Computed values

Within r²SCAN on HSE06 geometries, Pd on In's site in bixbyite In2O3 (Ia-3) (charge 0, spin 1/2, on the In site with 6 O at a mean 2.18 Å, about Ci symmetry, nucleus: In with 6 O at 2.14 to 2.24 Å, 3.35 Å from the atom with the most spin, mean of 2 alike, the higher in axial coupling's size of 2 such) (remark: the sign means little, as η is near 1) is found to have a NQCC of ¹¹⁵In of -71.1 MHz.